First-principles data

We ran hybrid DFT (HSE06) on cubic antiperovskite Ca3PN and found that its assured electron density-of-states effective mass (HSE06) is 0.64 m₀, its valence band complexity factor N_v*K* from HSE06 is 1.7, its hole density-of-states effective mass (HSE06) is 0.64 m₀, its m_h* in the lightest direction (HSE06) is 0.45 m₀, its largest eigenvalue of the HSE06 hole effective mass tensor is 0.45 m₀ and its smallest HSE06 direct gap between the top two valence bands near the band edge is 0.00 eV.